Calculated properties

Formula	Space group	Method	Result
Sn2Ge4Te7	R-3m	r²SCAN+rVV10	PDOS(EF) of tin 5s orbitals per eV per atom of Sn 0.33; PDOS(EF) of tin 5p orbitals per eV per atom of Sn 0.084; PDOS(EF) of germanium 4s orbitals per eV per atom of Ge 0.13; PDOS(EF) of germanium 4p orbitals per eV per atom of Ge 0.097; PDOS(EF) of tellurium 5s orbitals per eV per atom of Te 0.011; PDOS(EF) of tellurium 5p orbitals per eV per atom of Te 0.47
Ca-Mg-Pt compound CaMg4Pt2	P42/mnm	r2SCAN meta-GGA	PDOS(EF) of calcium 3d orbitals per eV per atom of Ca 0.37; PDOS(EF) of platinum 5d orbitals per eV per atom of Pt 0.13
La-Pd-Cu compound La3Pd2Cu9	Immm	r2SCAN meta-GGA	PDOS(EF) of lanthanum 5d orbitals per eV per atom of La 0.70; PDOS(EF) of lanthanum 4f orbitals per eV per atom of La 0.076; PDOS(EF) of palladium 4d orbitals per eV per atom of Pd 0.16; PDOS(EF) of copper 3d orbitals per eV per atom of Cu 0.077
Ti-Ta-Cr compound TiTaCr	Imma	r2SCAN meta-GGA	PDOS(EF) of titanium 3d orbitals per eV per atom of Ti 1.42; PDOS(EF) of tantalum 5d orbitals per eV per atom of Ta 0.68; PDOS(EF) of chromium 3d orbitals per eV per atom of Cr 1.10
Hf4NbC4 (hafnium niobium carbide)	I4/m	r2SCAN meta-GGA	PDOS(EF) of hafnium 5d orbitals per eV per atom of Hf 0.45; PDOS(EF) of niobium 4d orbitals per eV per atom of Nb 1.60; PDOS(EF) of carbon 2p orbitals per eV per atom of C 0.14
La-Pd-Ga compound La3PdGa3	C2/m	r2SCAN meta-GGA	PDOS(EF) of lanthanum 5d orbitals per eV per atom of La 0.73; PDOS(EF) of lanthanum 4f orbitals per eV per atom of La 0.090; PDOS(EF) of palladium 4d orbitals per eV per atom of Pd 0.21; PDOS(EF) of gallium 4s orbitals per eV per atom of Ga 0.025; PDOS(EF) of gallium 4p orbitals per eV per atom of Ga 0.60
Zr6Ni16Si7 (zirconium nickel silicide)	Fm-3m	r2SCAN meta-GGA	PDOS(EF) of zirconium 4d orbitals per eV per atom of Zr 0.64; PDOS(EF) of nickel 3d orbitals per eV per atom of Ni 0.54; PDOS(EF) of silicon 3p orbitals per eV per atom of Si 0.29
YZn2Si2	I4/mmm	r2SCAN meta-GGA	PDOS(EF) of yttrium 4d orbitals per eV per atom of Y 0.53; PDOS(EF) of zinc 3d orbitals per eV per atom of Zn 0.016; PDOS(EF) of silicon 3p orbitals per eV per atom of Si 0.27
Ba2UTiS6	C2/m	r²SCAN+rVV10	PDOS(EF) of barium 5d orbitals per eV per atom of Ba 0.039; PDOS(EF) of uranium 6d orbitals per eV per atom of U 0.20; PDOS(EF) of uranium 5f orbitals per eV per atom of U 1.23; PDOS(EF) of titanium 3d orbitals per eV per atom of Ti 1.65; PDOS(EF) of sulfur 3p orbitals per eV per atom of S 0.037
Ba3Pd2Sb3 (barium palladium antimonide)	Cmcm	r²SCAN+rVV10	PDOS(EF) of barium 5d orbitals per eV per atom of Ba 0.29; PDOS(EF) of palladium 4d orbitals per eV per atom of Pd 0.32; PDOS(EF) of antimony 5s orbitals per eV per atom of Sb 0.020; PDOS(EF) of antimony 5p orbitals per eV per atom of Sb 0.53
La2HfPt4Ge3 (lanthanum hafnium platinum germanide)	P-4m2	r2SCAN meta-GGA	PDOS(EF) of lanthanum 5d orbitals per eV per atom of La 0.81; PDOS(EF) of lanthanum 4f orbitals per eV per atom of La 0.12; PDOS(EF) of hafnium 5d orbitals per eV per atom of Hf 1.05; PDOS(EF) of platinum 5d orbitals per eV per atom of Pt 0.34; PDOS(EF) of germanium 4s orbitals per eV per atom of Ge 0.060; PDOS(EF) of germanium 4p orbitals per eV per atom of Ge 0.42
MnCoAs2 (manganese cobalt arsenide)	P-3m1	r2SCAN meta-GGA	PDOS(EF) of manganese 3d orbitals per eV per atom of Mn 0.22; PDOS(EF) of cobalt 3d orbitals per eV per atom of Co 0.37; PDOS(EF) of arsenic 4s orbitals per eV per atom of As 0.039; PDOS(EF) of arsenic 4p orbitals per eV per atom of As 0.26
Hf5RhSb2	I4/mcm	r2SCAN meta-GGA	PDOS(EF) of hafnium 5d orbitals per eV per atom of Hf 1.15; PDOS(EF) of rhodium 4d orbitals per eV per atom of Rh 0.72; PDOS(EF) of antimony 5s orbitals per eV per atom of Sb 0.015; PDOS(EF) of antimony 5p orbitals per eV per atom of Sb 0.098
NiPd5	P-62m	r2SCAN meta-GGA	PDOS(EF) of nickel 3d orbitals per eV per atom of Ni 0.59; PDOS(EF) of palladium 4d orbitals per eV per atom of Pd 0.97
Ti2Fe2Co2InGa	P-4m2	r2SCAN meta-GGA	PDOS(EF) of titanium 3d orbitals per eV per atom of Ti 0.28; PDOS(EF) of iron 3d orbitals per eV per atom of Fe 0.83; PDOS(EF) of cobalt 3d orbitals per eV per atom of Co 0.37; PDOS(EF) of indium 5s orbitals per eV per atom of In 0.015; PDOS(EF) of indium 5p orbitals per eV per atom of In 0.12; PDOS(EF) of gallium 4s orbitals per eV per atom of Ga 0.010
YPt8Ag3	R3m	r2SCAN meta-GGA	PDOS(EF) of yttrium 4d orbitals per eV per atom of Y 0.41; PDOS(EF) of platinum 5d orbitals per eV per atom of Pt 0.57; PDOS(EF) of silver 4d orbitals per eV per atom of Ag 0.036